Calculated properties

| Crystal | Symmetry | System | Functional | Remark | Result |
|---|---|---|---|---|---|
| CoGaRuV | F-43m, No. 216 | - | DFT (r2SCAN) | - | density of states within about 0.4 eV of the Fermi level 0.551 states/eV per atom; spin polarisation near the Fermi level 80.36 %; largest spin moment on one atom 1.151 μB |
| ordered Sn0.2Ge0.8 | C2/m, No. 12 | V_Ge^{0} (site 3 of 4), supercell of 30 atoms, under tin-rich conditions | DFT-PBEsol | doubtful: it relaxed to a cell whose proportions differ from the given one's by over 8% | formation energy 1.9 eV |
| Ga3N2P | Cmc21 | (010) surface, 8.8 Å film | DFT (r2SCAN) | - | surface energy 1.2 J/m² |
| IrRh4 | - | slab cut parallel to the (110) plane, around 8 Å thick, {210} surface in the parent cubic setting, substitutional Co on the outermost Rh sites | DFT (r2SCAN) | - | density of states within about 0.2 eV of the Fermi level 1.182 states/eV per atom; spin polarisation near the Fermi level -3.43 %; largest spin moment on one atom 2.178 μB |